[HSE] CaGa₂Al(001) slab (space group Pnma), 16.7 Å film: near-Fermi-level density of states (DOS, window half-width ≈ 0.2 eV) = 0.217 states/eV per atom
[HSE] thallium(III) fluoride(010) slab (space group Pnma), 7.1 Å film: calculated minimum vertical band gap = 3.835 eV
[r²SCAN] PtNi4CuAl4 (space group Amm2), (010) surface, 7.6 Å film: calculated electronic band gap = 0.0 eV
[rMS-RPBEl] Rb2MgMnF6 (space group P4/mmm) (remark: not the ground state): calculated widest band gap in the vicinity of the Fermi level = 3.177 eV, calculated gap between the highest occupied and lowest unoccupied levels = 3.177 eV
[sX-LDA] SrAuP (space group P6₃/mmc): calculated electronic band gap = 0.0 eV
[N12] CuInSn(100) slab (space group P4/nmm), 6.7 Å film: calculated electronic band gap = 0.0 eV
[HSE] Zr₂Al₃(100) slab (space group Fdd2), 11.9 Å film: calculated electronic band gap = 0.0 eV
[GGA-PBEsol] Ti₂Nb (space group I4/mmm): volume = 17 Å3/atom
[r²SCAN] silica (space group P-1), Be on the Si site (site 1 of 2), 1 in 12: ΔE_sub = 6.4 eV
[r²SCAN] Nb₅Ru₃(110) slab (space group P4/mmm), 6.7 Å film: surface energy γ = 2.3 J/m^2
[HSEsol] SrRhZnIn (space group R3m), (11-20) surface, 8.8 Å film: calculated electronic band gap = 0.0 eV
[optB88-vdW] CaPdAs₂(001) slab (space group Cmcm), 9.3 Å film (remark: doubtful: it includes the strain energy of another functional's geometry): surface energy γ = 0.8 J/m^2
[GGA-PBEsol] AgCu₈Se₆ (space group R-3): near-Fermi-level density of states (DOS, window half-width ≈ 0.4 eV) = 0.493 states/eV per atom
[rVV10] ZnC (space group P-3m1), neutral C vacancy, 36-atom cell (remark: doubtful): near-Fermi-level density of states (DOS, window half-width ≈ 0.4 eV) = 0.221 states/eV per atom
[PBEsol+SOC] chromium gallium carbide MAX phase, Pb on the Ga site, 25% Pb: near-Fermi-level density of states (DOS, window half-width ≈ 0.4 eV) = 0.974 states/eV per atom, total spin magnetic moment of the cell = 0.770 Bohr magnetons, largest single-site spin moment (m_max) = 0.405 Bohr magnetons, largest orbital moment magnitude on any atom = 0.004 Bohr magnetons
[HSE] In₂GaAl₃Sb₆ (space group P-4m2): calculated widest band gap in the vicinity of the Fermi level = 1.149 eV, calculated gap between the highest occupied and lowest unoccupied levels = 1.149 eV